| Crystal | Space group | Case | Method | Remark | Result | measured |
|---|---|---|---|---|---|---|
| rhombohedral GaAl2LaO6 | R3 | - | GGA-PBEsol | - | hole eff. mass (directional harmonic avg.) 2.066 m₀; G_VRH 90.35 GPa; VRH Young's modulus 233.7 GPa; elastic stiffness c11 342.3 GPa; elastic stiffness c12 139.6 GPa | - |
| 4H-SiC | - | +2% biaxial strain in the (0001) plane | GLLB-SC | - | hole eff. mass (directional harmonic avg.) 0.525 m₀ | unstrained SiC (4H, P63mc): hole mass 1 m_e (300 K) |
| monoclinic Au7LiO4 | C2/m | - | GGA-PBEsol | - | hole eff. mass (directional harmonic avg.) 0.243 m₀ | - |
| rhombohedral AlFeBi2O6 | R3 | +1% biaxial strain in the (0001) plane | GGA-PBEsol | not the ground state; doubtful: two programs disagree under PBEsol | hole eff. mass (directional harmonic avg.) 4.111 m₀ | - |
| Ge3Si3N8 | Pm | - | GGA-PBE | - | hole eff. mass (directional harmonic avg.) 1.270 m₀ | - |
| GeBi3SbTe7 | P3m1 | -3% biaxial strain in the (0001) plane | rev-vdW-DF2 | doubtful: the gap is so narrow that the bands may be inverted | hole eff. mass (directional harmonic avg.) 0.089 m₀ | - |
| BaCaHfZrO6 | Pmmm | - | r²SCAN | doubtful | hole eff. mass (directional harmonic avg.) 1.253 m₀ | - |
| monoclinic TiCl4 | P2/c | - | PBE+D3(BJ) | doubtful | hole eff. mass (directional harmonic avg.) 1.289 m₀ | - |
| orthorhombic NbLaCa2O6 | Pmm2 | - | DFT-LDA | doubtful | hole eff. mass (directional harmonic avg.) 2.901 m₀ | - |
| orthorhombic ordered CsCaCl2.5Br0.5 | Cmmm | - | AM05 | doubtful | hole eff. mass (directional harmonic avg.) 1.701 m₀ | - |
| orthorhombic ordered Hf0.5Zr0.5SiO4 | Pmm2 | on the lattice of HfZrTi2O8 | PBE+D3(BJ) | doubtful | hole eff. mass (directional harmonic avg.) 1.812 m₀ | - |
| cubic K3Sb | Fm-3m | at 2 GPa | GGA-PBE | doubtful | hole eff. mass (directional harmonic avg.) 0.865 m₀ | - |